Simulation summary

Within r2SCAN, ordered AuCd₀.₅Zn₀.₅ (P4/mmm, No. 123) (remark: without LO-TO splitting) is found to have a highest zone-center phonon frequency of 151 cm-1.

PbHg₂MgTe₃S (P1, No. 1) was studied in PBEsol, where its mean distance from S to its 4 nearest neighbours equals 2.620 Å.

CaAl₂TiO₆ (R3, No. 146) was studied in HSE12, where its computed smallest direct gap equals 5.506 eV.

InGaAlAs₃ (P3m1, No. 156) was studied in N12, where its volume equals 24.2 Å³/atom.

ScSbO₄ (Cmmm, No. 65) was studied in r2SCAN, where its mean electron effective mass equals 0.36 m_e.

Within HSE06+BSE, RbKLi₂Se₂ (P4mm, No. 99) is found to have a refractive index at 589 nm with excitons of 2.322.

strontium orthogermanate (Sr₂GeO₄) (Ama2, No. 40) (biaxially strained by -3% in the (010) plane) was studied in r2SCAN0, where its computed band gap equals 5.98 eV.

Zn3Al (Pm-3m) was studied in HSE06, where its density of states within about 0.2 eV of the Fermi level equals 0.243 states/eV per atom and its mean Fermi velocity equals 15.65 10⁵ m/s.

Au₅SiP (P4/mmm, No. 123) was studied in HSE06, where its formation energy equals 0.24 eV/atom.

Within RPA@r2SCAN, zinc cyanamide (ZnCN₂) (R3̄m, No. 166) is found to have a formation energy of -0.01 eV/atom.

TiZrS₃Se (Cm, No. 8) was studied in optPBE-vdW, where its computed smallest direct gap equals 0.320 eV.

Within HSE06, Hf₂NiAl (Pmm2, No. 25) is found to have a volume of 17.6 Å³/atom.